Simulation summary

We ran r2SCAN + Landauer transport on the S impurity in a Σ5(001) twist boundary of FCC Cu (Cu-site substitution, solute areal density 3.13 nm⁻²) (remark: this method missed its lab check on pure metals' clean boundaries; the solute changed the boundary's structure; may not be converged) and found that its excess specific resistance relative to the clean boundary is 0.521 fΩ m², its resistance–area product (RA) is 0.679 fΩ m², its 1 − T̄ (T̄ = mean electron transmission probability) is 42.9 % and its specific Landauer conductance (per unit area) is 0.6315 ×10¹⁵ S/m².
We ran LDA + Landauer transport on Ni at the Σ11 (113)[1-10] symmetric tilt grain boundary in fcc Rh (substituting for Rh, 2.78 solute atoms per nm²) (remark: the same calculation in r2SCAN missed its lab check on pure metals' clean boundaries; what a magnetic solute adds depends strongly on the functional; the functionals differ on the solute's moment; may not be converged; its magnetic state is unsure) and found that its excess specific resistance relative to the clean boundary is 0.035 fΩ m², its resistance–area product (RA) is 0.236 fΩ m², its 1 − T̄ (T̄ = mean electron transmission probability) is 35.7 % and its specific Landauer conductance (per unit area) is 1.511 ×10¹⁵ S/m².
We ran LAK + Landauer transport on interstitial O at the asymmetric 77° grain boundary (9 -5 -4 -3)/(-3 8 -5 -7) in hcp Ru (site ranked 98 of 116 from the most stable by a learned potential, 1.09 solute atoms per nm²) (remark: the same calculation in r2SCAN missed its lab check on pure metals' clean boundaries; may depend on the cell's size) and found that its excess specific resistance relative to the clean boundary is 0.117 fΩ m², its resistance–area product (RA) is 0.829 fΩ m², its average reflection probability R for electrons incident from the (9 -5 -4 -3) grain is 55.2 %, its average reflection probability R for electrons incident from the (-3 8 -5 -7) grain is 58.6 % and its specific Landauer conductance (per unit area) is 0.6866 ×10¹⁵ S/m².
When N at the Σ5 symmetric tilt GB in bcc Mo with boundary plane (210) and tilt axis [001] (interstitial solute, areal density 1.13 nm⁻²) is calculated with r2SCAN + Landauer transport (remark: this method missed its lab check on pure metals' clean boundaries; may not be converged), the excess specific resistance relative to the clean boundary is 0.047 fΩ m², the resistance–area product (RA) is 0.993 fΩ m², the 1 − T̄ (T̄ = mean electron transmission probability) is 54.6 % and the specific Landauer conductance (per unit area) is 0.5501 ×10¹⁵ S/m².
We ran PBEsol + Landauer transport on NiAl (CsCl structure) Σ3 (111)[1-10] STGB containing Cl substituted for Ni (solute coverage 7.04 atoms/nm²) (remark: the same calculation in r2SCAN missed its lab check on pure metals' clean boundaries; the solute changed the boundary's structure; the solute may have parted the grains; may not be converged) and found that its excess specific resistance relative to the clean boundary is 10.1 fΩ m², its resistance–area product (RA) is 10.8 fΩ m², its 1 − T̄ (T̄ = mean electron transmission probability) is 92.1 % and its specific Landauer conductance (per unit area) is 0.08515 ×10¹⁵ S/m².